crystal & symmetry & case & functional & remark & highest Γ-point phonon frequency [cm⁻¹] \\
\hline
Ga$_{2}$Al$_{2}$As$_{3}$Sb & Cmm2, orthorhombic & - & PBEsol & without LO-TO splitting & 357 \\
Heusler FeCo$_{2}$Ge & Fm$\bar{3}$m, cubic & - & HISS & without LO-TO splitting & 262 \\
MnAl (manganese aluminum) & Pm$\bar{3}$m, cubic & +1.6% isotropic strain within the (110) plane & LDA & without LO-TO splitting & 359 \\
BaAg$_{2}$SnS$_{4}$ & I222, orthorhombic & - & MACE-MPA-0 (machine-learned potential) & without LO-TO splitting & 322 \\
Cs$_{2}$ZrSe$_{3}$ & Cmcm, orthorhombic & - & HSE06 & without LO-TO splitting & 297 \\
SrPtGe3 & I4mm & - & PBEsol & without LO-TO splitting & 223 \\
S1 Se1 Te2 Zn4 & Amm2 & - & r2SCAN & without LO-TO splitting & 264 \\
MgSn2Bi2 & Cmc21 & - & r2SCAN & doubtful: it relaxed to a cell whose proportions differ from the given one's by over 8%; without LO-TO splitting & 179 \\
K$_{2}$CaZn$_{2}$Te$_{4}$ & C2/m, monoclinic & lattice fixed to that of K$_{2}$CaCd$_{2}$Te$_{4}$ & PBEsol & without LO-TO splitting & 204 \\
LiZrRuSb & F$\bar{4}$3m, cubic & - & PBEsol & without LO-TO splitting & 391 \\
FeNbF6 & Fm-3m & - & PBEsol & without LO-TO splitting & 556 \\
Co$_{2}$Ga$_{3}$ & P$\bar{3}$m1, trigonal & - & PBEsol & without LO-TO splitting & 288 \\
Al2S3 & R-3c & at 4 GPa & HSE06 & without LO-TO splitting & 444 \\
CoPt3 & C2/m & +1.2% biaxial strain in the (001) plane & PET-OMat-S (machine-learned potential) & without LO-TO splitting & 194 \\
CsNa$_{2}$Sc$_{3}$Se$_{6}$ & Cm, monoclinic & - & r2SCAN & without LO-TO splitting & 286 \\
Na$_{2}$MoOBr$_{5}$ & I4mm, tetragonal & - & HSE06 & not the ground state; without LO-TO splitting & 1034 \\
AlB2-type ScZn$_{2}$ & - & -3% biaxial strain parallel to (0001), zero out-of-plane strain & HSE06 & without LO-TO splitting & 250 \\
Y$_{2}$In$_{2}$S & R$\bar{3}$m, rhombohedral & +1% isotropic strain within the (0001) plane & PET-MAD-S 1.6 (machine-learned potential) & without LO-TO splitting & 309 \\
Ca2OBrI & C2/m & - & r2SCAN & without LO-TO splitting & 513 \\
AlAu3 & Pm-3m & - & vdW-DF-cx & without LO-TO splitting & 172 \\
Ge$_{5}$Pb$_{3}$C$_{6}$ & Cm, monoclinic & - & PET-MAD-S 1.6 (machine-learned potential) & without LO-TO splitting & 1659 \\
Hg$_{4}$SeSPo$_{2}$ & I$\bar{4}$, tetragonal & - & PBEsol & without LO-TO splitting & 230 \\
NiTe$_{2}$ (nickel ditelluride) & Pnnm, orthorhombic & - & HSE06 & without LO-TO splitting & 209 \\
SrZnC$_{2}$O$_{6}$ & R$\bar{3}$, rhombohedral & - & HSE06 & without LO-TO splitting & 1462 \\
KHg$_{2}$InSe$_{4}$ & I222, orthorhombic & - & r2SCAN+D3(BJ)-ATM & without LO-TO splitting & 241 \\
PbSi$_{4}$C$_{5}$ & R3m, rhombohedral & - & PBEsol & without LO-TO splitting & 915 \\
Zn2GaPN4 & I-4 & +3% biaxial strain in the (001) plane, other dimensions held & PBEsol & without LO-TO splitting & 812 \\
PbWF6 & Fm-3m & on the lattice of CaWF6 & r2SCAN & without LO-TO splitting & 736 \\
Sc$_{2}$Te & P4/nmm, tetragonal & - & PBEsol & without LO-TO splitting & 222 \\
VNO2F6 & Cmmm & at 1 GPa & r2SCAN+D3(BJ) & without LO-TO splitting & 2455 \\
Y$_{2}$Ru$_{2}$GeSi & P4mm, tetragonal & P = 4 GPa & r2SCAN & without LO-TO splitting & 358 \\
Na$_{3}$In$_{2}$GaO$_{6}$ & P$\bar{3}$1m, trigonal & under uniaxial strain of +2% in the [0001] direction & PBEsol & without LO-TO splitting & 501 \\